Computed values

| compound | space group | case | method | remark | formation energy [eV per atom] | observed |
|---|---|---|---|---|---|---|
| InAl4PAs4 | Cm | - | DFT (LDA) | doubtful: it includes the strain energy of another functional's geometry | -0.43 | - |
| ThCl4 | I41/amd | - | DFT (PBEsol) | - | -2.24 | formation enthalpy = -1186.2 kJ/mol (298 K) |
| Be2HgZnTe4 | P3m1 | - | DFT (r2SCAN) | - | -0.35 | - |
| Y4ZnGe3 | P4/mmm | - | DFT (PBEsol) | - | -0.64 | - |
| TiIrBi | F-43m | - | RPA@r2SCAN | - | -0.51 | - |
| Cs2LiAlCl6 | P-3m1 | - | DFT (PBEsol) | - | -1.92 | - |
| Ti2MoAl3 | Cmmm | - | DFT (LDA) | - | -0.36 | - |
| Mg4Sc3Ag | Im-3m | - | SevenNet-l3i5 (machine-learned potential) | - | -0.03 | - |
| AgZr6Sn | P-6m2 | - | hybrid DFT (HSE06) | doubtful: it includes the strain energy of another functional's geometry | -0.15 | - |
| Be2ZnCdSe4 | I-4 | - | r2SCAN+D4 | - | -0.85 | - |
| CdPt3O6 | Cmmm | - | DFT (r2SCAN) | - | -0.85 | - |
| YBiCu2O4 | P-3m1 | 1 + 1 superlattice | DFT (r2SCAN) | - | -1.77 | - |
| SnHf2S2Se4 | C2 | - | r2SCAN+rVV10 | - | -1.21 | - |
| Sr2SI2 | P-3m1 | - | vdW-DF2 | - | -2.20 | - |
| HfPt2B2 | I4/mmm | - | DFT (r2SCAN) | - | -0.60 | - |
| CsCuO | Cmcm | - | WC | - | -0.96 | - |